Simulation summary

Task: estimate the VASP (PBEsol, Makov-Payne) result for Sr–VO pair (threefold O site) in HfO₂ at Δμ(O) = −1 eV (remark: Fermi level 2 eV below the conduction edge).
Answer: formation energy 2.56 eV